At the HSE06 hybrid DFT level, interstitial zinc in trigonal yttrium oxide fluoride shows a distance from the Zn atom to its nearest neighbour, O (charge +2) of 1.91 Å.
At the HSE06 on r2SCAN geometries level, an O atom (bonded to 1 In and 3 Zn at 1.98 to 2.14 Å) in amorphous In-Zn-O with In:Zn = 1:1 (pristine structure from quench run 2) (remark: such values missed their lab check; a learned potential made the glass) shows a quadrupole coupling C_Q of ¹⁷O of -2.22 MHz.